First-principles data

r2SCAN+rVV10 run on zinc-blende GaBi (F-43m), (210) surface finished: γ_surf = 0.61 J m⁻²
r2SCAN meta-GGA run on Ba₂HfTiO₆ (barium hafnium titanium oxide) (Fm-3m), (211)-oriented surface finished: γ_surf = 1.26 J m⁻²
r2SCAN+rVV10 run on Eu-Tl compound Eu₃Tl₂ (C2/c) finished: formation energy from the elements = -0.45 eV atom⁻¹
r2SCAN meta-GGA run on Ti-Pd-Cu compound Ti₄PdCu (Cmmm), (001)-oriented surface finished: γ_surf = 2.11 J m⁻²
an optimally tuned hybrid (PBE-based) run on Li₃SbS₄ (Pmn2₁) finished: optimally tuned short-range exact-exchange fraction = 34.8 %, WF spread Ω for the orbital used to tune the hybrid = 3.59 Å²
r2SCAN meta-GGA run on BaNiAs2 (Cmcm), (010) surface finished: ΔE_H* (r2SCAN) = -0.701 eV, energy of adsorption of CO (r²SCAN meta-GGA) = -2.00 eV, atomic hydrogen adsorption energy minus CO adsorption energy from the r²SCAN meta-GGA = 1.30 eV
r2SCAN+rVV10 run on AlTe (aluminum telluride) (P-3m1) finished: E_exf per unit area = 14.1 meV Å⁻², exfoliation energy E_exf (dispersion term omitted) = 2.2 meV Å⁻²
r2SCAN meta-GGA run on BaCuScS₃ (barium copper scandium sulfide) (Cmcm) finished: mass per unit volume = 4.43 g/cc, decomposition energy ΔE_d (compound minus competing phases) = -67 meV atom⁻¹, cohesive energy per atom = 5.03 eV atom⁻¹
r2SCAN meta-GGA run on Fe6CoSi (P4/mmm), (312) surface finished: γ_surf = 2.57 J m⁻²
the study of adsorption in BEEF-vdW (on RPBE's structures) run on Fe-Co-Ga compound Fe₄CoGa₂ (R-3m), (0001)-oriented surface finished: σ_BEEF-vdW(ΔE_ads(O)) = 0.20 eV
r2SCAN meta-GGA run on perovskite RuYO₃, (011)-oriented surface finished: γ_surf = 1.73 J m⁻²
r2SCAN meta-GGA run on fluorite-type CoSi₂ (Fm-3m), Beᵢ finished: binding energy for single-Be insertion = -0.72 eV, ΔV on adding one Be atom = 3.6 Å³, change in total magnetization of the cell upon insertion of one Be atom = 0.00 μ_B
r2SCAN meta-GGA run on HgAg₂SiS₄ (I-42m) finished: V/N = 22.4 Å3/atom
r2SCAN+D4 run on HfTaSe₄ (hafnium tantalum selenide) (C2/m) finished: mass per unit volume = 7.81 g/cc, decomposition energy ΔE_d (compound minus competing phases) = 48 meV atom⁻¹, electronic DOS g(E_F) = 0.34 per eV per atom
band alignment in G0W0 (on r2SCAN's bands) run on Ba₂SiTe₄ (P2₁/m), (10-1)-oriented surface finished: G₀W₀ ionisation potential (IP) = 5.04 eV, G0W0 electron affinity = 2.72 eV
r2SCAN meta-GGA run on Mo-Zn compound MoZn₃ (Pm-3m), (111)-oriented surface finished: work function = 4.56 eV
G₀W₀@r2SCAN (with r2SCAN's spin-orbit coupling added) run on CdSe (cadmium selenide) (P6₃mc) finished: calculated smallest direct gap from G0W0 with spin-orbit coupling = 1.57 eV, lowest direct bandgap relative to the fundamental bandgap (one-shot GW with spin-orbit interaction) = 0.00 eV
r2SCAN meta-GGA run on Ti-Rh-Al compound Ti₂Rh₅Al (Pbam) finished: total magnetic moment per atom = 0.00 Bohr magnetons per atom
r2SCAN+rVV10 run on Ni₂Te₄I (C2/m) finished: calculated energy gap = 0.00 eV
r2SCAN meta-GGA run on full-Heusler MnCo₂Sb finished: V/N = 13.3 Å3/atom
DD-r2SCANH with spin-orbit coupling run on ordered ZnTe₀.₂Se₀.₈ (I-4m2) finished: bandgap difference (lowest direct − fundamental, DD-r2SCANH) = 0.00 eV
GW (G₀W₀@r2SCAN) run on Cs2NaGaP2 (Ibam), start: r²SCAN finished: calculated energy gap = 2.46 eV
r2SCAN meta-GGA run on MgZrO₃ (magnesium zirconium oxide) (I4/mcm), (101)-oriented surface (remark: perhaps lowered by a distortion) finished: γ_surf = 0.09 J m⁻²
r2SCAN meta-GGA run on Ru₂FeSi (ruthenium iron silicide) (Fm-3m), (110)-oriented surface, slab: large finished: ΔE_H* (r2SCAN) = -0.79 eV, energy of adsorption of OH (r²SCAN meta-GGA) = -0.64 eV, atomic hydrogen adsorption energy minus OH adsorption energy from the r²SCAN meta-GGA = -0.15 eV
r2SCAN meta-GGA run on hexagonal PbPt, (10-10)-oriented surface finished: γ_surf = 0.73 J m⁻²
r2SCAN meta-GGA run on wurtzite-kesterite SnZnAg₂S₄, (011)-oriented surface finished: γ_surf = 0.30 J m⁻²
r2SCAN meta-GGA run on Yb5Si3 (I4/mcm), (112) surface finished: γ_surf = 1.02 J m⁻²
an optimally tuned hybrid (PBE-based) run on ScMoO₄ (scandium molybdenum oxide) (P-1) finished: optimally tuned short-range exact-exchange fraction = 18.9 %, WF spread Ω for the orbital used to tune the hybrid = 5.55 Å²
HSE06 hybrid DFT run on Bi2MgO5 (Pbca) finished: calculated smallest direct band-gap energy E_g,dir = 1.87 eV
r2SCAN meta-GGA run on Cs₂NiAs₂ (cesium nickel arsenide) (Cmcm) finished: V/N = 32.4 Å3/atom
the study of a defect (r2SCAN, against HSE06's band edges) run on Sc₃IrO₆ (scandium iridium oxide) (R-3), Cuᵢ finished: mid-gap defect formation energy in the most favourable chemical-potential limit = 3.14 eV, midgap interstitial formation energy E_form relative to the elemental phase = 3.02 eV
r2SCAN meta-GGA run on TiMoN₂ (titanium molybdenum nitride) (Pnma), (101)-oriented surface finished: γ_surf = 1.63 J m⁻²